formula & space group & functional & result \\
\hline
Zn$_3$HgO$_4$ & Pmn2$_1$ & r2SCAN & mean phonon frequency 286 cm-1; Debye temperature of the mean phonon frequency 548 K; widest phonon gap 72 cm-1; zero point energy 53.2 meV/atom; isochoric specific heat at 298 K 0.358 J/(g K) \\
C8H8K2O8Zn & C2/c & r2SCAN+rVV10 & mean phonon frequency (K) 126 cm-1; mean phonon frequency (Zn) 184 cm-1; mean phonon frequency (H) 1658 cm-1; mean phonon frequency (C) 899 cm-1; mean phonon frequency (O) 490 cm-1 \\
TiMnSr$_3$O$_7$ & I4mm & r2SCAN+U & mean phonon frequency (Sr) 143 cm-1; mean phonon frequency (Mn) 307 cm-1; mean phonon frequency (Ti) 321 cm-1; mean phonon frequency (O) 387 cm-1 \\
GeSi$_7$O$_{16}$ & P3$_1$21 & r2SCAN & mean phonon frequency (Ge) 311 cm-1; mean phonon frequency (Si) 605 cm-1; mean phonon frequency (O) 540 cm-1 \\
double perovskite RuTmBa$_2$O$_6$ & - & r2SCAN & mean phonon frequency (Ba) 101 cm-1; mean phonon frequency (Tm) 149 cm-1; mean phonon frequency (Ru) 272 cm-1; mean phonon frequency (O) 385 cm-1 \\
double perovskite RhMgLa$_2$O$_6$ & - & r2SCAN & mean phonon frequency 320 cm-1; Debye temperature of the mean phonon frequency 614 K; widest phonon gap 34 cm-1; zero point energy 59.5 meV/atom; isochoric specific heat at 298 K 0.399 J/(g K) \\
VInZnF$_6$ & C2 & r2SCAN+U & mean phonon frequency (Zn) 179 cm-1; mean phonon frequency (In) 49 cm-1; mean phonon frequency (V) 310 cm-1; mean phonon frequency (F) 267 cm-1 \\
NiLaO$_2$ & P4/mmm & r2SCAN+U & mean phonon frequency 252 cm-1; Debye temperature of the mean phonon frequency 483 K; widest phonon gap 0 cm-1; zero point energy 46.8 meV/atom; isochoric specific heat at 298 K 0.376 J/(g K) \\